Calculations on a lone Mo atom adsorbed on Cu(111) with both in-plane lattice constants expanded by 3% with r²SCAN+rVV10 (remark: not checked against measurements) yield an activation energy for adatom hopping along the easiest direction of 0.025 eV.

With r²SCAN+rVV10, we obtain for a single Ru adatom on one layer of pseudomorphic Pd on Ru(0001) (remark: not checked against measurements; the added element's arrangement is assumed) an activation energy for adatom hopping along the easiest direction of 0.103 eV.

Calculations on a single W adatom on W(110) under 3% of biaxial tension with DFT (PBEsol) (remark: not checked against measurements) yield an activation energy for adatom hopping along the easiest direction of 1.015 eV.